1. a-InGaZnO4 dosed with 7.7 HF per nm², starting from the bare surface, recoil ejection of H2O from the surface, H2O recoiling as a unit along the outward normal, bound to the surface by 1 O–Zn bond, its O initially 0.65 Å below the uppermost atom, 1.16 nm² supercell at 0 K: r2SCAN molecular dynamics (remark: not checked against measurements; a learned potential made the glass) estimated outward kinetic energy of the ejected H2O after a recoil of 2.672 eV 1.04 eV